Simulation summary

* Y2PbTe4 (C2/m), (001) surface, 20.4 Å film: LDA E_vac − E_VBM 5.57 eV
* SrIn2P2 (R-3m), (11-20) surface, 8.2 Å film: r2SCAN+D3(BJ)-ATM E_vac − E_VBM 3.65 eV
* monoclinic cadmium diarsenide (100) surface (P2_1/c), 9.6-Å-thick slab: TASK E_vac − E_VBM 4.21 eV
* CsSnBi (P63mc), (10-10) surface, 4.0 Å film: r2SCAN E_vac − E_VBM 3.93 eV
* SrBiSe2F, Si substituting for Bi in a sheet, 1 in 4: r2SCAN+rVV10 (remark: doubtful) E_vac − E_VBM 4.68 eV
* trigonal VMnInF6 (11-20) surface (P312), 5.5-Å-thick slab: r2SCAN+rVV10 E_vac − E_VBM 5.18 eV
* orthorhombic Mo2BaF8 (010) surface (Immm), 8.3-Å-thick slab: r2SCAN (remark: not the ground state) E_vac − E_VBM 5.46 eV
* tetragonal Cs4TeHI (100) surface (I4mm), 14.1-Å-thick slab: PBEsol E_vac − E_VBM 2.76 eV